First-principles data

Task: estimate the r2SCAN result for tetragonal yttrium nickel platinum phosphide Y2Ni3PtP4 [No. 115].
Answer: reflectance (450 nm) 49 %, reflectance (550 nm) 48 %, reflectance (633 nm) 51 % and reflectance (650 nm) 51 %